Formula; Space group; Functional; Net magnetic moment [μB/atom]
Li2TiGeO5; #2; r²SCAN; 0.00
TiSeS2; #11; HSE06; 0.00